DFT results

When a Cs₂Ba₃O(010) slab (No. 59) is calculated with r²SCAN, the surface energy γ is 0.1 J m-2.

When a Fe₃Rh(331) slab (No. 225) is calculated with r²SCAN, the surface energy γ is 2.5 J m-2.

When a Ba₂SnSbN(01-12) slab (No. 160) is calculated with r²SCAN+rVV10 (remark: may be polar), the surface energy γ is 0.6 J m-2.

We ran r²SCAN on a BaRu₃Ge₂(11-21) slab (No. 191) and found that its surface energy γ is 1.2 J m-2.

When a Ba₂Bi₆O₈Se₃(001) slab (No. 115) (another cut) is calculated with r²SCAN+rVV10, the surface energy γ is 0.7 J m-2.

When a Cu₂S(11-23) slab (No. 194) is calculated with r²SCAN+rVV10, the surface energy γ is 0.3 J m-2.

We ran r²SCAN on the (100) surface of half-Heusler LuNiBi (F-43m) (no spin) (remark: may be polar) and found that its surface energy γ is 1.3 J m-2.

We ran r²SCAN on a CuAlS₂(010) slab (No. 26) and found that its surface energy γ is 0.3 J m-2.

We ran r²SCAN+rVV10 on a LaBi₂Te₄I(0001) slab (No. 160) (another cut) and found that its surface energy γ is 0.1 J m-2.

We ran r²SCAN on a Ba₄AgHgGeSb(01-15) slab (No. 160) and found that its surface energy γ is 0.5 J m-2.

When the (30-31) surface of Ag3Au2Sb (P-62m) is calculated with r²SCAN+rVV10, the surface energy γ is 0.8 J m-2.

When a LuScO₃(21-30) slab (No. 185) is calculated with r²SCAN, the surface energy γ is 1.3 J m-2.